DFT results

| Formula | System | Method | Post-reaction bond distance R(Al-N) of the newly formed bond [Å] |
|---|---|---|---|
| β-Si3N4(0001) with NH2 at 6.0 × 10¹⁴ cm⁻² and NH at 6.0 × 10¹⁴ cm⁻² | reaction N-H* + Al(NMe2)3 → N-Al(NMe2)2* + HNMe2 (first ligand exchange), 1.50 nm² surface cell | r²SCAN+rVV10 | 1.77 |